{"compound": "LiBi3O6", "space_group": "R3", "method": "r2SCAN+D4", "volume per atom [Å^3/atom]": 15}
{"compound": "CsFe2O3F", "space_group": "P6322", "method": "DFT (PBE)", "volume per atom [Å^3/atom]": 20}
{"compound": "LiCuFe2S4", "space_group": "P-1", "method": "r2SCAN meta-GGA", "volume per atom [Å^3/atom]": 18}
{"compound": "CoHBO3", "space_group": "Cc, No. 9", "method": "r2SCAN meta-GGA", "volume per atom [Å^3/atom]": 9}
{"compound": "Tl2HgBr4", "space_group": "Pbam", "method": "DFT (PBEsol)", "volume per atom [Å^3/atom]": 33}
{"compound": "K3Fe2O3(PO4)", "space_group": "Cm", "method": "DFT (PBE)", "volume per atom [Å^3/atom]": 17}
{"compound": "AgPtO3", "space_group": "Fd-3m, No. 227", "method": "r2SCAN meta-GGA", "volume per atom [Å^3/atom]": 13}
{"compound": "TiCuAl", "space_group": "Cmcm, No. 63", "system": "no spin", "method": "DFT (PBE)", "volume per atom [Å^3/atom]": 15}
{"compound": "Mn2TiMoO6", "space_group": "R3, No. 146", "method": "r2SCAN+U", "volume per atom [Å^3/atom]": 11}
{"compound": "Na3AsSe3", "space_group": "P213, No. 198", "method": "r2SCAN+rVV10", "volume per atom [Å^3/atom]": 24}
{"compound": "CrWO4", "space_group": "Cmmm", "method": "r2SCAN+U", "volume per atom [Å^3/atom]": 11}
{"compound": "PtAc2N2", "space_group": "I4/mmm", "method": "r2SCAN meta-GGA", "volume per atom [Å^3/atom]": 20}